Compound, Space group, Case, Method, Remark, Isotropic ¹⁷⁷Hf hyperfine coupling a [MHz], Axial ¹⁷⁷Hf hyperfine coupling b (A∥ = a + 2b) [MHz]
monoclinic HfO2, P21/c, "La on Hf's site next to S on O's site, charge 0, spin 1/2, on the O site with 3 Hf at a mean 2.08 Å, about C1 symmetry, nucleus: Hf with 6 O at 2.04 to 2.24 Å and 1 S at 2.45 Å, 2.45 Å from the atom with the most spin", PBEsol on HSE06 geometries, this charge is never the stable one; the isotropic part lacks core polarization, 7.19, 2.80